First-principles data

Within r²SCAN, an O atom (bonded to 3 In and 1 Ga; 3.61 Å from the defect) at an O vacancy holding one H (charge -1; as H on metal; the missing O was bonded to 2 In and 1 Ga; nearest metals Ga at 1.7 Å, In at 1.8 Å, In at 2.2 Å, Ga at 3.1 Å and Ga at 3.4 Å) in In-Ga-Zn oxide (amorphous, 3:2:1 metal atomic ratio) (remark: such values missed their lab check; a learned potential made the glass; it may ionize in a larger cell; metals trap two of the electrons, and in HSE06 such forms are almost never as stable as charge +1) is found to have a NQCC C_Q for ¹⁷O of -1.93 MHz and an asymmetry η_Q of the quadrupole coupling tensor of 0.68.

Within r²SCAN, an O atom (bonded to 1 Ga and 2 Zn; 2.97 Å from the defect) at interstitial H (charge +1; as a hydroxyl; nearest metals Ga at 2.4 Å, Ga at 2.4 Å, Zn at 2.5 Å, Zn at 2.6 Å and Zn at 2.9 Å) in amorphous Ga-Zn oxide (Ga:Zn = 1:1) (remark: such values missed their lab check; a learned potential made the glass) is found to have a NQCC C_Q for ¹⁷O of 3.27 MHz and an asymmetry η_Q of the quadrupole coupling tensor of 0.62.

Within r2SCAN with semicore states, an O atom (bonded to 2 In and 2 Zn at 2.01 to 2.18 Å) in In-Ga-Zn oxide (amorphous, 1:1:2 metal atomic ratio) (sample 8, generated by quenching, no defect introduced) (remark: such values missed their lab check; a learned potential made the glass) is found to have a NQCC C_Q for ¹⁷O of -4.20 MHz.

Within r2SCAN with semicore states, an O atom (bonded to 3 Ga at 1.86 to 1.91 Å) in Ga-Zn-O in the amorphous phase (Ga:Zn at. ratio 1:2) (sample 4, generated by quenching, no defect introduced) (remark: such values missed their lab check; a learned potential made the glass) is found to have a NQCC C_Q for ¹⁷O of 6.03 MHz.